Computed values

LDA gives the tetragonal polymorph of Hf0.5Zr0.5O2 (P42/nmc) with 3.12% of its cation sites taken by Al and 3.12% by P (stress-free, one quasi-random Hf15Zr15AlPO64 cell) (remark: not checked against measurements; the tetragonal cell is distorted, and is tetragonal only on average) a computed E_g (counting any defect levels) of 4.2 eV. LAK on r2SCAN geometries gives a Ga atom (with a share of the trapped electrons; neighbours O at 1.88, 1.90 and 1.93 Å; nearest metal In at 2.70 Å; 1.42 Å from the defect) at an O vacancy (charge 0; the missing O was bonded to 1 In and 3 Ga; nearest metals Ga at 1.4 Å, In at 2.0 Å, Ga at 2.3 Å, Ga at 2.6 Å and Ga at 3.5 Å) in amorphous phase of In-Ga-Zn-O with 1:2:1 cation stoichiometry (remark: such values missed their lab check; a learned potential made the glass) a nuclear quadrupole coupling constant C_Q of ⁷¹Ga of 15.9 MHz and a quadrupole asymmetry parameter η of 0.41. HSE06 ΔSCF on r2SCAN geometries predicts that an Y–H defect pair (Y(Ge)–H(i)) in alpha-quartz germanium oxide (charge 0, atom: O with 1 H at 0.99 Å, 1 Ge at 1.80 Å and 1 Y at 2.30 Å, 1.0 Å from the defect) (remark: such values missed their lab check) has an O 1s binding energy shift with respect to the pristine bulk of 1.47 eV. HSE gives B on Si's site next to interstitial F in zinc-blende SiGe (F-43m) (an ordered alloy, charge -1, spin 1/2, about C3v symmetry, nucleus: Si with 4 Ge at 2.40 to 2.41 Å, 5.97 Å from the atom with the most spin, mean of 6 alike) (remark: this charge is never the stable one; probably depends on the cell's size) a net unpaired spin inside the atomic Voronoi polyhedron of 0.008 electrons, a site-projected net spin of s character (PAW sphere) of 0.001 electrons and a PAW-sphere p spin population of the atom of 0.001 electrons. collision-limit rate theory on ωB97M-V//ωB97X-D3(BJ) predicts that the ligand-exchange pathway from NbHF4 + BH3 to NbH2F3 + BH2F in the gas phase (remark: not checked against measurements; no saddle was found, and the real rate may be far lower) has a log10 k_∞ at 100 °C (upper limit, k_∞ in cm³ molecule⁻¹ s⁻¹) of -11.8, a log10 k_∞ at 200 °C (upper limit, k_∞ in cm³ molecule⁻¹ s⁻¹) of -11.1, a log10 k_∞ at 300 °C (upper limit, k_∞ in cm³ molecule⁻¹ s⁻¹) of -10.7 and a log10 k_∞ at 400 °C (upper limit, k_∞ in cm³ molecule⁻¹ s⁻¹) of -10.4. HSE06 on r2SCAN geometries gives a Zn atom (bonded to 5 O; 3.74 Å from the defect) at an O vacancy (charge 0; the missing O was bonded to 1 Ga and 2 Zn; nearest metals Zn at 1.3 Å, Ga at 1.6 Å, Ga at 2.8 Å, Zn at 2.9 Å and Zn at 3.4 Å) in amorphous In-Ga-Zn oxide (In:Ga:Zn = 1:3:6) (remark: such values missed their lab check; a learned potential made the glass) a ⁶⁷Zn quadrupolar coupling constant C_Q of 22.0 MHz. r2SCAN+rVV10 on rev-vdW-DF2 geometries gives an ordered monolayer of the carboxylic acid C7H6O2 (R-COOH → RCOO* + ½ H2, R = phenyl) on bare WC(0001), ending in W (4.55 molecules per nm², 2 per cell) (remark: not checked against measurements) an average reaction energy per adsorbate (uncoated surface and gas as reference, negative = favourable) of -2.41 eV and a bare-substrate work function of 5.15 eV. RPBE predicts that Si at the Σ9 (111)/(-1-15)[1-10] asymmetric tilt grain boundary in fcc Cu (one solute atom per 1.00 nm²) (remark: only its sign in r2SCAN was checked against measurements) has a Δ(2γ_int) per solute atom in the Rice-Wang model, solute at its most stable site on either fracture surface (negative = embrittling) of -0.09 eV.